{"formula": "LaYTa₂O₈", "sg": "C2, #5", "xc": "r2SCAN meta-GGA", "softest optical mode frequency at q = 0 (negative if unstable) [cm^-1]": 107.6}
{"formula": "Zn3PdAg", "sg": "C2/c", "case": "at 2.5 GPa", "xc": "r2SCAN meta-GGA", "d_max from Zn to its first coordination shell [Å]": 3.012, "volume change [%]": -1.974}